First-principles data

With DFT-r2SCAN, we obtain for Bi2Hf24Zr11Ge11O96 in P1 a formation energy of -3.21 eV/atom.
With r²SCAN+rVV10, we obtain for CuAl₅S₈ in P-4 (ISPIN = 1) a formation energy of -1.16 eV/atom.
With DFT-r2SCAN, we obtain for Mg8Al16O31 in R3m a formation energy of -3.18 eV/atom.
With DFT-r2SCAN, we obtain for Mn₅Al₈ in C2/m a formation energy of -0.29 eV/atom. Experimentally, Mn5Al8 (R3m) has a formation enthalpy of -40.8 kcal/mol (298 K).
Calculations on Sc₃Hg₂N₂ in R-3m with DFT-r2SCAN yield a formation energy of -1.38 eV/atom.
Calculations on TbSbTe in P4/nmm with r²SCAN+rVV10 yield a formation energy of -1.33 eV/atom.
Calculations on MgZnGaS₃Cl in P2₁/c with DFT-HSE06 yield a formation energy of -1.20 eV/atom.
Calculations on Ni₄BeHg₂Zn₂ in I4/mmm with DFT-r2SCAN yield a formation energy of -0.09 eV/atom.
With DFT-r2SCAN, we obtain for AlVW2O10 in P-4 a formation energy of -2.51 eV/atom.
Calculations on Al₆AsP₅ in P31m with r²SCAN+rVV10 yield a formation energy of -0.70 eV/atom.
With r²SCAN+rVV10, we obtain for RbK₃AcBi₃S₈ in R32 (ISPIN = 1) a formation energy of -1.25 eV/atom.
With DFT-r2SCAN, we obtain for KTi₆Sb₈ in P6/mmm a formation energy of -0.50 eV/atom.
With r²SCAN+rVV10, we obtain for Cs₃Ga₁₃As₁₀ in R-3 a formation energy of -0.43 eV/atom.
With DFT-r2SCAN, we obtain for Mn₃Ga₄ in C2/m a formation energy of -0.15 eV/atom.
With DFT-r2SCAN, we obtain for Ir in P-3m1 a formation energy of 0.01 eV/atom.
With DFT-r2SCAN, we obtain for cubic Laves phase TiCr₂ a formation energy of 0.08 eV/atom.
Calculations on Cu₇HgW₈O₃₂ in C2 with r²SCAN+U yield a formation energy of -1.71 eV/atom.
Calculations on RbNbO₃ in Pm-3m with r²SCAN+rVV10 yield a formation energy of -2.75 eV/atom.
With r²SCANh, we obtain for PbLu₁₅W₇ReO₄₈ in P1 a formation energy of -3.14 eV/atom.
Calculations on CsK₂Ag₂H₄I₄F₅ in P-42m with DFT-r2SCAN yield a formation energy of -1.57 eV/atom.
With DFT-r2SCAN, we obtain for NaSr₃GeSe₃ in I-43m a formation energy of -1.76 eV/atom.
With r²SCAN+rVV10, we obtain for Sr₃Po₂Br₂ in R-3m a formation energy of -2.03 eV/atom.
Calculations on Pb₂₁BiV₆O₂₈(PO₄)₇ in R3 with r²SCAN+rVV10 yield a formation energy of -2.02 eV/atom.
With DFT-r2SCAN, we obtain for Ti₄AlPbC₂ in P6₃/mmc a formation energy of -0.71 eV/atom.
With DFT-HSE06, we obtain for RbGeON in Ima2 a formation energy of -0.86 eV/atom.
With r²SCAN+rVV10, we obtain for IrPTe in P2₁3 a formation energy of -0.59 eV/atom.
With r²SCAN+rVV10, we obtain for ordered Mg₀.₂₅Hg₀.₇₅Te in P-43m a formation energy of -0.36 eV/atom.
With DFT-r2SCAN, we obtain for Co₂Pt₇ in P6₃/mcm a formation energy of -0.07 eV/atom.
With DFT-r2SCAN, we obtain for Hf4Tl3C2 in P-6m2 a formation energy of -0.59 eV/atom.
Calculations on Li₃Al₃SiTe₄Se₄ in P2 with r²SCAN+rVV10 yield a formation energy of -0.87 eV/atom.
With r²SCAN+U, we obtain for Rb2Ni2(SO4)3 in P213 a formation energy of -1.75 eV/atom.
With DFT-r2SCAN, we obtain for Mg₄HfSn₄GeF₃₀ in P-1 a formation energy of -3.18 eV/atom.